DFT results

## InGaZnO4 in the R3m structure with 11.1% Al occupancy of the In positions (dopant density 1.4×10²¹ cm⁻³), layered Ga/Zn ordering, periodically repeated neutral impurities, r2SCAN lattice of the pure host crystal, spin-orbit coupling not included
TASK on r²SCAN geometries results
remark: not checked against measurements
change in VBM energy due to doping, with the host atom cores as reference: 0.014 eV
fraction of spectral weight preserved at the valence band edge: 98 %
Al-projected weight of the valence-band edge: 0.0 %
shift of the conduction band minimum on doping, referenced to the host atomic cores: 0.027 eV
spectral weight retained by the conduction band edge: 100 %
Al-projected weight of the conduction-band edge: 0.8 %

## boron-doped SiGe (F-43m) with a dopant concentration of 2.2×10²⁰ atoms/cm³ (0.926% of the germanium replaced), ordered alloy phase, periodic dopants in the neutral charge state, undoped r2SCAN lattice vectors, spin-orbit effects omitted
r2SCAN results
remark: not checked against measurements
change in VBM energy due to doping, with the host atom cores as reference: 0.020 eV
fraction of spectral weight preserved at the valence band edge: 100 %
B-projected weight of the valence-band edge: 0.6 %
shift of the conduction band minimum on doping, referenced to the host atomic cores: 0.014 eV
spectral weight retained by the conduction band edge: 100 %
B-projected weight of the conduction-band edge: 0.1 %

## ZnO (P63mc) with Si on 1.39% of the Zn sites (5.9×10²⁰ cm⁻³), periodic array of neutral dopants, at the undoped r2SCAN lattice, no spin-orbit coupling
TASK on r²SCAN geometries results
remark: not checked against measurements
change in VBM energy due to doping, with the host atom cores as reference: -0.011 eV
fraction of spectral weight preserved at the valence band edge: 92 %
Si-projected weight of the valence-band edge: 0.0 %
shift of the conduction band minimum on doping, referenced to the host atomic cores: -0.105 eV
spectral weight retained by the conduction band edge: 98 %
Si-projected weight of the conduction-band edge: 0.5 %

## InGaZnO4 (R3m) with Ta on 6.25% of the Ga sites (7.7×10²⁰ cm⁻³), crystal with Ga and Zn in separate layers, periodic array of neutral dopants, at the undoped r2SCAN lattice, no spin-orbit coupling
TASK on r²SCAN geometries results
remark: not checked against measurements
change in VBM energy due to doping, with the host atom cores as reference: -0.045 eV
fraction of spectral weight preserved at the valence band edge: 91 %
Ta-projected weight of the valence-band edge: 0.1 %
shift of the conduction band minimum on doping, referenced to the host atomic cores: -0.070 eV
spectral weight retained by the conduction band edge: 99 %
Ta-projected weight of the conduction-band edge: 0.8 %

## InGaZnO4 in the R3m structure with 6.25% S occupancy of the O positions (dopant density 3.1×10²¹ cm⁻³), crystal with Ga and Zn in separate layers, periodic array of neutral dopants, site beside 1 Ga and 3 Zn, at the undoped r2SCAN lattice, site symmetry 3m, no spin-orbit coupling
r2SCAN results
remark: not checked against measurements; another form is close in energy, and other methods may prefer it
change in VBM energy due to doping, with the host atom cores as reference: 0.396 eV
fraction of spectral weight preserved at the valence band edge: 62 %
S-projected weight of the valence-band edge: 28 %
shift of the conduction band minimum on doping, referenced to the host atomic cores: 0.177 eV
spectral weight retained by the conduction band edge: 94 %
S-projected weight of the conduction-band edge: 2.5 %

## hexagonal ZnO (P63mc) with Ca substituting for 6.25% of the Zn atoms (2.6×10²¹ cm⁻³), periodically repeated neutral dopants, lattice constants fixed at the undoped r2SCAN values, no SOC
r2SCAN results
remark: not checked against measurements
change in VBM energy due to doping, with the host atom cores as reference: -0.008 eV
fraction of spectral weight preserved at the valence band edge: 90 %
Ca-projected weight of the valence-band edge: 0.4 %
shift of the conduction band minimum on doping, referenced to the host atomic cores: 0.161 eV
spectral weight retained by the conduction band edge: 92 %
Ca-projected weight of the conduction-band edge: 1.1 %

## heavily tellurium-doped GaAs (F-43m, 1.4×10²¹ dopant atoms/cm³ on 6.25% of the arsenic sites), periodically repeated neutral dopants, lattice constants fixed at the undoped r2SCAN values, no SOC
TASK on r²SCAN geometries results
remark: not checked against measurements
change in VBM energy due to doping, with the host atom cores as reference: -0.096 eV
fraction of spectral weight preserved at the valence band edge: 99 %
Te-projected weight of the valence-band edge: 5.7 %
shift of the conduction band minimum on doping, referenced to the host atomic cores: -0.044 eV
spectral weight retained by the conduction band edge: 95 %
Te-projected weight of the conduction-band edge: 1.5 %

## 2H-WSe2 (P63/mmc) with 6.25% of the Se atoms replaced by As (2.0×10²¹ cm⁻³), non-SOC calculation, bulk layered phase, ordered array of charge-neutral dopants, undoped lattice constants from r2SCAN+rVV10
TASK on r²SCAN+rVV10 geometries results
remark: not checked against measurements
change in VBM energy due to doping, with the host atom cores as reference: 0.240 eV
fraction of spectral weight preserved at the valence band edge: 88 %
As-projected weight of the valence-band edge: 8.1 %
shift of the conduction band minimum on doping, referenced to the host atomic cores: 0.061 eV
spectral weight retained by the conduction band edge: 95 %
As-projected weight of the conduction-band edge: 0.5 %

## InGaZnO4 in the R3m structure with 11.1% Ti occupancy of the Zn positions (dopant density 1.4×10²¹ cm⁻³), layered Ga/Zn ordering, periodically repeated neutral impurities, r2SCAN lattice of the pure host crystal, spin-orbit coupling not included
r2SCAN results
remark: not checked against measurements; dopant states pin the Fermi level, so the carrier count is an estimate
change in VBM energy due to doping, with the host atom cores as reference: -0.182 eV
fraction of spectral weight preserved at the valence band edge: 70 %
Ti-projected weight of the valence-band edge: 0.6 %
exchange splitting of the valence band maximum (minority minus majority spin): 0.002 eV
shift of the conduction band minimum on doping, referenced to the host atomic cores: -0.003 eV
spectral weight retained by the conduction band edge: 98 %

## Zr-doped In2O3 (Ia-3, 9.5×10²⁰ cm⁻³, 3.12% of In sites substituted), charge-neutral periodic doping, site bonded to 6 oxygen atoms, cell fixed to the undoped r2SCAN lattice, dopant site symmetry 2, no spin-orbit interaction
LAK on r²SCAN geometries results
remark: not checked against measurements; another form is close in energy, and other methods may prefer it
change in VBM energy due to doping, with the host atom cores as reference: -0.051 eV
fraction of spectral weight preserved at the valence band edge: 94 %
Zr-projected weight of the valence-band edge: 0.1 %
shift of the conduction band minimum on doping, referenced to the host atomic cores: 0.055 eV
spectral weight retained by the conduction band edge: 98 %
Zr-projected weight of the conduction-band edge: 0.5 %

## Tl-doped InGaZnO4 (R3m, 6.25% of In sites, 7.7×10²⁰ cm⁻³), layered Ga/Zn ordering, periodically repeated neutral impurities, r2SCAN lattice of the pure host crystal, spin-orbit coupling not included
LAK on r²SCAN geometries results
remark: not checked against measurements
change in VBM energy due to doping, with the host atom cores as reference: 0.003 eV
fraction of spectral weight preserved at the valence band edge: 100 %
Tl-projected weight of the valence-band edge: 0.1 %
shift of the conduction band minimum on doping, referenced to the host atomic cores: -0.080 eV
spectral weight retained by the conduction band edge: 98 %
Tl-projected weight of the conduction-band edge: 5.4 %

## Al-doped In2O3 (Ia-3, 9.5×10²⁰ cm⁻³, 3.12% of In sites substituted), charge-neutral periodic doping, site bonded to 6 oxygen atoms, cell fixed to the undoped r2SCAN lattice, dopant site symmetry -3, no spin-orbit interaction
LAK on r²SCAN geometries results
remark: not checked against measurements; another form is close in energy, and other methods may prefer it
change in VBM energy due to doping, with the host atom cores as reference: 0.026 eV
fraction of spectral weight preserved at the valence band edge: 93 %
Al-projected weight of the valence-band edge: 0.1 %
shift of the conduction band minimum on doping, referenced to the host atomic cores: 0.015 eV
spectral weight retained by the conduction band edge: 100 %
Al-projected weight of the conduction-band edge: 0.8 %

## 4H-SiC (P63mc) with Bi on 2.78% of the Si sites (1.3×10²¹ cm⁻³), periodic array of neutral dopants, site beside 4 C (quasi-cubic), at the undoped r2SCAN lattice, site symmetry 3m, no spin-orbit coupling
LAK on r²SCAN geometries results
remark: not checked against measurements; another form is close in energy, and other methods may prefer it; its carriers are neither clearly free nor bound
change in VBM energy due to doping, with the host atom cores as reference: -0.008 eV
fraction of spectral weight preserved at the valence band edge: 93 %
Bi-projected weight of the valence-band edge: 2.3 %
shift of the conduction band minimum on doping, referenced to the host atomic cores: -0.161 eV
spectral weight retained by the conduction band edge: 89 %
Bi-projected weight of the conduction-band edge: 15 %

## SnO2 (P42/mnm) heavily doped with Si to 1.1×10²¹ cm⁻³ (4.17% substitution of Sn), periodically repeated neutral dopants, lattice constants fixed at the undoped r2SCAN values, no SOC
TASK on r²SCAN geometries results
remark: not checked against measurements
change in VBM energy due to doping, with the host atom cores as reference: 0.172 eV
fraction of spectral weight preserved at the valence band edge: 83 %
Si-projected weight of the valence-band edge: 0.0 %
shift of the conduction band minimum on doping, referenced to the host atomic cores: -0.040 eV
spectral weight retained by the conduction band edge: 99 %
Si-projected weight of the conduction-band edge: 1.2 %

## tin-doped 4H-SiC (P6_3mc) with [Sn_Si] = 7.6×10²⁰ cm⁻³ (1.56% of that sublattice), neutral dopant in a periodic supercell, hexagonal site with 4 C neighbors, undoped r2SCAN lattice parameters, 3m site symmetry, without SOC
TASK on r²SCAN geometries results
remark: not checked against measurements; another form is close in energy, and other methods may prefer it
change in VBM energy due to doping, with the host atom cores as reference: 0.010 eV
fraction of spectral weight preserved at the valence band edge: 96 %
Sn-projected weight of the valence-band edge: 1.5 %
shift of the conduction band minimum on doping, referenced to the host atomic cores: 0.007 eV
spectral weight retained by the conduction band edge: 97 %
Sn-projected weight of the conduction-band edge: 1.6 %

## germanium-doped InP (F-43m) with a dopant concentration of 3.1×10²⁰ atoms/cm³ (1.56% of the indium replaced), neutral dopant repeated periodically, cell clamped at the dopant-free r2SCAN+rVV10 lattice, SO coupling ignored
r2SCAN results
remark: not checked against measurements; its carriers are neither clearly free nor bound
change in VBM energy due to doping, with the host atom cores as reference: -0.017 eV
fraction of spectral weight preserved at the valence band edge: 99 %
Ge-projected weight of the valence-band edge: 0.1 %

## Si-doped InGaZnO4 (R3m, 4% of In sites, 4.9×10²⁰ cm⁻³), layered Ga/Zn ordering, periodically repeated neutral impurities, r2SCAN lattice of the pure host crystal, spin-orbit coupling not included
LAK on r²SCAN geometries results
remark: not checked against measurements
change in VBM energy due to doping, with the host atom cores as reference: 0.002 eV
fraction of spectral weight preserved at the valence band edge: 99 %
Si-projected weight of the valence-band edge: 0.0 %
shift of the conduction band minimum on doping, referenced to the host atomic cores: -0.046 eV
spectral weight retained by the conduction band edge: 99 %
Si-projected weight of the conduction-band edge: 0.6 %

## Si-doped InGaZnO4 (R3m, 6.25% of In sites, 7.7×10²⁰ cm⁻³), layered Ga/Zn ordering, periodically repeated neutral impurities, r2SCAN lattice of the pure host crystal, spin-orbit coupling not included
r2SCAN results
remark: not checked against measurements
change in VBM energy due to doping, with the host atom cores as reference: 0.010 eV
fraction of spectral weight preserved at the valence band edge: 97 %
Si-projected weight of the valence-band edge: 0.0 %
shift of the conduction band minimum on doping, referenced to the host atomic cores: -0.069 eV
spectral weight retained by the conduction band edge: 99 %
Si-projected weight of the conduction-band edge: 0.9 %

## hexagonal GaN (P63mc) with Sn substituting for 6.25% of the Ga atoms (2.7×10²¹ cm⁻³), periodically repeated neutral dopants, lattice constants fixed at the undoped r2SCAN values, no SOC
r2SCAN results
remark: not checked against measurements
change in VBM energy due to doping, with the host atom cores as reference: -0.075 eV
fraction of spectral weight preserved at the valence band edge: 96 %
Sn-projected weight of the valence-band edge: 0.7 %
shift of the conduction band minimum on doping, referenced to the host atomic cores: -0.326 eV
spectral weight retained by the conduction band edge: 95 %
Sn-projected weight of the conduction-band edge: 7.0 %

## β-Ga2O3 (C2/m) with Hf on 4.17% of the Ga sites (1.6×10²¹ cm⁻³), periodic array of neutral dopants, site beside 6 O, at the undoped r2SCAN lattice, site symmetry m, no spin-orbit coupling
HSE06 on r²SCAN geometries results
remark: not checked against measurements
change in VBM energy due to doping, with the host atom cores as reference: -0.065 eV
fraction of spectral weight preserved at the valence band edge: 94 %
Hf-projected weight of the valence-band edge: 0.0 %
shift of the conduction band minimum on doping, referenced to the host atomic cores: -0.108 eV
spectral weight retained by the conduction band edge: 98 %
Hf-projected weight of the conduction-band edge: 1.0 %

## tin-doped SiGe (F-43m) with a dopant concentration of 8.7×10²⁰ atoms/cm³ (3.7% of the silicon replaced), ordered alloy phase, periodic dopants in the neutral charge state, undoped r2SCAN lattice vectors, spin-orbit effects omitted
LAK on r²SCAN geometries results
remark: not checked against measurements
change in VBM energy due to doping, with the host atom cores as reference: 0.064 eV
fraction of spectral weight preserved at the valence band edge: 96 %
Sn-projected weight of the valence-band edge: 5.5 %
shift of the conduction band minimum on doping, referenced to the host atomic cores: 0.003 eV
spectral weight retained by the conduction band edge: 99 %
Sn-projected weight of the conduction-band edge: 2.0 %

## β-Ga2O3 (C2/m) with Br on 2.78% of the O sites (1.6×10²¹ cm⁻³), periodic array of neutral dopants, site beside 3 Ga (1 of them tetrahedral), at the undoped r2SCAN lattice, no spin-orbit coupling
LAK on r²SCAN geometries results
remark: not checked against measurements; forms that distort the whole host were lower
change in VBM energy due to doping, with the host atom cores as reference: 0.077 eV
fraction of spectral weight preserved at the valence band edge: 79 %
Br-projected weight of the valence-band edge: 10 %
shift of the conduction band minimum on doping, referenced to the host atomic cores: 0.010 eV
spectral weight retained by the conduction band edge: 96 %
Br-projected weight of the conduction-band edge: 1.1 %

## heavily indium-doped SiGe (F-43m, 1.5×10²¹ dopant atoms/cm³ on 6.25% of the silicon sites), ordered alloy phase, periodic dopants in the neutral charge state, undoped r2SCAN lattice vectors, spin-orbit effects omitted
TASK on r²SCAN geometries results
remark: not checked against measurements
change in VBM energy due to doping, with the host atom cores as reference: 0.285 eV
fraction of spectral weight preserved at the valence band edge: 87 %
In-projected weight of the valence-band edge: 7.4 %
shift of the conduction band minimum on doping, referenced to the host atomic cores: 0.106 eV
spectral weight retained by the conduction band edge: 96 %
In-projected weight of the conduction-band edge: 2.4 %

## InP (F-43m) with C on 3.12% of the In sites (6.1×10²⁰ cm⁻³), periodic array of neutral dopants, at the undoped r2SCAN+rVV10 lattice, site symmetry 3m, no spin-orbit coupling
r2SCAN results
remark: not checked against measurements; another form is close in energy, and other methods may prefer it
change in VBM energy due to doping, with the host atom cores as reference: 0.029 eV
fraction of spectral weight preserved at the valence band edge: 81 %
C-projected weight of the valence-band edge: 2.4 %
exchange splitting of the valence band maximum (minority minus majority spin): -0.082 eV
shift of the conduction band minimum on doping, referenced to the host atomic cores: -0.279 eV
spectral weight retained by the conduction band edge: 61 %

## heavily oxygen-doped InAs (F-43m, 1.1×10²¹ dopant atoms/cm³ on 6.25% of the arsenic sites), neutral dopant repeated periodically, cell clamped at the dopant-free r2SCAN+rVV10 lattice, SO coupling ignored
HSE06 on r²SCAN geometries results
remark: not checked against measurements; its carriers are neither clearly free nor bound
change in VBM energy due to doping, with the host atom cores as reference: -0.127 eV
fraction of spectral weight preserved at the valence band edge: 85 %
O-projected weight of the valence-band edge: 1.7 %

## magnesium-doped InP (F-43m) with a dopant concentration of 3.1×10²⁰ atoms/cm³ (1.56% of the indium replaced), neutral dopant repeated periodically, cell clamped at the dopant-free r2SCAN+rVV10 lattice, SO coupling ignored
LAK on r²SCAN geometries results
remark: not checked against measurements
change in VBM energy due to doping, with the host atom cores as reference: 0.024 eV
fraction of spectral weight preserved at the valence band edge: 98 %
Mg-projected weight of the valence-band edge: 0.2 %
shift of the conduction band minimum on doping, referenced to the host atomic cores: 0.038 eV
spectral weight retained by the conduction band edge: 99 %
Mg-projected weight of the conduction-band edge: 0.1 %

## hexagonal ZnO (P63mc) with Ti substituting for 6.25% of the Zn atoms (2.6×10²¹ cm⁻³), periodically repeated neutral dopants, lattice constants fixed at the undoped r2SCAN values, no SOC
TASK on r²SCAN geometries results
remark: not checked against measurements; dopant states pin the Fermi level, so the carrier count is an estimate
change in VBM energy due to doping, with the host atom cores as reference: -0.025 eV
fraction of spectral weight preserved at the valence band edge: 75 %
Ti-projected weight of the valence-band edge: 0.2 %
exchange splitting of the valence band maximum (minority minus majority spin): 0.001 eV
shift of the conduction band minimum on doping, referenced to the host atomic cores: -0.038 eV
spectral weight retained by the conduction band edge: 96 %

## InGaZnO4 in the R3m structure with 6.25% H occupancy of the O positions (dopant density 3.1×10²¹ cm⁻³), crystal with Ga and Zn in separate layers, periodic array of neutral dopants, site beside 1 Ga and 3 Zn, at the undoped r2SCAN lattice, no spin-orbit coupling
r2SCAN results
remark: not checked against measurements
change in VBM energy due to doping, with the host atom cores as reference: -0.300 eV
fraction of spectral weight preserved at the valence band edge: 57 %
H-projected weight of the valence-band edge: 0.0 %
shift of the conduction band minimum on doping, referenced to the host atomic cores: 0.360 eV
spectral weight retained by the conduction band edge: 84 %
H-projected weight of the conduction-band edge: 4.4 %

## β-Ga2O3:Ti (C2/m) with [Ti] = 1.6×10²¹ cm⁻³ (4.17% of the Ga sites), neutral dopant in a periodic supercell, site coordinated by 6 O, undoped r2SCAN lattice parameters, C_s site symmetry, without SOC
LAK on r²SCAN geometries results
remark: not checked against measurements; dopant states pin the Fermi level, so the carrier count is an estimate
change in VBM energy due to doping, with the host atom cores as reference: -0.019 eV
fraction of spectral weight preserved at the valence band edge: 99 %
Ti-projected weight of the valence-band edge: 0.1 %
exchange splitting of the valence band maximum (minority minus majority spin): -0.001 eV
shift of the conduction band minimum on doping, referenced to the host atomic cores: 0.117 eV
spectral weight retained by the conduction band edge: 81 %

## heavily bismuth-doped InAs (F-43m, 1.1×10²¹ dopant atoms/cm³ on 6.25% of the arsenic sites), neutral dopant repeated periodically, cell clamped at the dopant-free r2SCAN+rVV10 lattice, SO coupling ignored
r2SCAN results
remark: not checked against measurements
change in VBM energy due to doping, with the host atom cores as reference: 0.116 eV
fraction of spectral weight preserved at the valence band edge: 93 %
Bi-projected weight of the valence-band edge: 11 %
shift of the conduction band minimum on doping, referenced to the host atomic cores: 0.047 eV
spectral weight retained by the conduction band edge: 98 %
Bi-projected weight of the conduction-band edge: 2.2 %

## heavily thallium-doped SiGe (F-43m, 1.5×10²¹ dopant atoms/cm³ on 6.25% of the germanium sites), ordered alloy phase, periodic dopants in the neutral charge state, undoped r2SCAN lattice vectors, spin-orbit effects omitted
LAK on r²SCAN geometries results
remark: not checked against measurements
change in VBM energy due to doping, with the host atom cores as reference: 0.334 eV
fraction of spectral weight preserved at the valence band edge: 83 %
Tl-projected weight of the valence-band edge: 10 %
shift of the conduction band minimum on doping, referenced to the host atomic cores: 0.113 eV
spectral weight retained by the conduction band edge: 96 %
Tl-projected weight of the conduction-band edge: 3.1 %

## gallium-doped SiGe (F-43m) with a dopant concentration of 7.3×10²⁰ atoms/cm³ (3.12% of the silicon replaced), ordered alloy phase, periodic dopants in the neutral charge state, undoped r2SCAN lattice vectors, spin-orbit effects omitted
r2SCAN results
remark: not checked against measurements
change in VBM energy due to doping, with the host atom cores as reference: 0.111 eV
fraction of spectral weight preserved at the valence band edge: 96 %
Ga-projected weight of the valence-band edge: 3.4 %
shift of the conduction band minimum on doping, referenced to the host atomic cores: 0.057 eV
spectral weight retained by the conduction band edge: 99 %
Ga-projected weight of the conduction-band edge: 0.9 %